Computed values

HSE06 run on Si self-diffusion along the Σ19 (331)[1-10] symmetric tilt grain boundary in diamond-cubic Si, charge 0 (remark: not checked against measurements) finished: Si SIA migration energy along [1-10] = 0.32 eV, Si SIA migration energy along [11-6] = 1.44 eV